{"formula": "gamma-P3N5", "sg": "Imm2", "xc": "LDA", "calculated bandgap energy [eV]": 2.6, "lab value": "P3N5 (amorphous): optical gap 5.1 eV (film, approximate value)"}
{"formula": "rock-salt ZrN", "sg": "#225", "case": "neutral interstitial hydrogen, supercell of 54 atoms, under zirconium-rich conditions", "xc": "RPBE", "remark": "doubtful: it includes the strain energy of another functional's geometry", "formation enthalpy [eV]": 1.7}
{"formula": "WGeSi", "sg": "Cmcm", "xc": "PBE", "near-Fermi-level density of states (DOS, window half-width ≈ 0.2 eV) [states/eV per atom]": 0.179, "G_VRH [GPa]": 159.2, "E_Hill [GPa]": 375.3, "ν_VRH": 0.179, "longitudinal wave speed c_L in a polycrystal [km s⁻¹]": 6.133, "isotropic aggregate V_S [km s⁻¹]": 3.835}
{"formula": "Sn5ZnO6", "sg": "Pmm2", "case": "sheet, 2 layers", "xc": "LDA", "remark": "doubtful", "ionisation energy [eV]": 4.4}
{"formula": "MgSiN₂", "sg": "#166", "case": "(11-20) surface plane, film 7.1 angstroms in thickness", "xc": "r2SCAN", "EA [eV]": 2.5}
{"formula": "L10 PdPt", "xc": "WC", "mixing energy relative to Pt and Pd in the Fm-3m structure [meV per atom]": -31.27}
{"formula": "In₃P₂As", "sg": "#119", "case": "(100) surface plane, film 6.3 angstroms in thickness", "xc": "HSE06@PBE", "calculated smallest direct gap [eV]": 1.656}
{"formula": "AlBN2", "sg": "R3m", "case": "neutral B-on-Al antisite, 28-atom cell, from the pure elements", "xc": "LDA", "remark": "doubtful: it includes the strain energy of another functional's geometry", "formation enthalpy [eV]": 0.2}
{"formula": "ordered PbS₀.₅Se₀.₅", "sg": "#156", "case": "(11-20) surface plane, film 7.6 angstroms in thickness", "xc": "PBE", "E_surf [J/m2]": 0.1}
{"formula": "AgAlSeTe", "sg": "Cc", "case": "(010) surface, 13.2 Å film", "xc": "HSE06@PBE", "ionisation energy [eV]": 6.0}
{"formula": "rock-salt LiCl", "case": "(001) surface plane, film 15.4 angstroms in thickness", "xc": "LDA", "EA [eV]": 1.6}
{"formula": "Mg₅Au", "sg": "#155", "case": "substitutional platinum impurity at the gold site, 1 of 4 replaced", "xc": "PBEsol", "remark": "doubtful", "near-Fermi-level density of states (DOS, window half-width ≈ 0.4 eV) [states/eV per atom]": 0.347}
{"formula": "MgAgN", "sg": "#62", "case": "(010) surface plane, film 3.6 angstroms in thickness", "xc": "PBEsol", "remark": "doubtful", "near-Fermi-level density of states (DOS, window half-width ≈ 0.2 eV) [states/eV per atom]": 0.264}
{"formula": "ordered AlP₀.₄As₀.₆", "sg": "#119", "case": "(100) surface plane, film 4.0 angstroms in thickness", "xc": "r2SCAN", "average nearest-neighbor distance [Å]": 2.336, "slab thickness between the outermost nuclei [Å]": 2.926, "min. internuclear distance [Å]": 2.277}
{"formula": "GaInO₃", "sg": "#161", "xc": "r2SCANh", "calculated bandgap energy [eV]": 3.3, "lab value": "GaInO3 (β-Ga2O3 type, C2/m): band gap 3.3 eV (approximate)"}
{"formula": "SnGe₂ZnO₄", "sg": "#25", "xc": "LDA", "remark": "doubtful: it includes the strain energy of another functional's geometry", "enthalpy of mixing ΔH_mix from the Pmm2 end members Sn₃ZnO₄ and Ge₃ZnO₄ [meV per atom]": 6.268}
{"formula": "ilmenite NaSbO₃", "sg": "#148", "xc": "PBE", "average electron effective mass [m_e]": 0.39}
{"formula": "InSbSeTe₂", "sg": "#6", "xc": "PET-MAD-S 1.6+D3(BJ) (machine-learned potential)", "formation energy from the elements [eV atom⁻¹]": -0.4}
{"formula": "ordered Na₀.₅Li₀.₅Ag₄Cl₅", "sg": "#2", "xc": "PBE", "formation energy from the elements [eV atom⁻¹]": -0.7}
{"formula": "ordered Zr₀.₅Ti₀.₅Si", "sg": "#31", "case": "(100) surface plane, film 3.7 angstroms in thickness", "xc": "r2SCAN", "near-Fermi-level density of states (DOS, window half-width ≈ 0.2 eV) [states/eV per atom]": 0.588}
{"formula": "hexagonal PdTe", "case": "(11-20) surface plane, film 8.4 angstroms in thickness", "xc": "PBE", "average nearest-neighbor distance [Å]": 2.714, "slab thickness between the outermost nuclei [Å]": 6.356, "min. internuclear distance [Å]": 2.691}
{"formula": "ecandrewsite (ZnTiO₃)", "xc": "PBEsol", "atomic volume [Å³ per atom]": 10}
{"formula": "InGa₂Al₃N₆", "sg": "#156", "case": "neutral missing gallium atom (site 1 of 2), cell size N_atoms = 36", "xc": "PBEsol", "average outward movement of the atoms coordinating the defect site [Å]": 0.240, "maximum atomic displacement in the host lattice [Å]": 0.241}
{"formula": "Pt3Se4Te2", "sg": "C2/m", "xc": "PBE", "formation energy from the elements [eV atom⁻¹]": -0.4}